First-principles data

1. LuAlO3 (space group P21/m): r2SCAN meta-GGA bulk modulus 158 GPa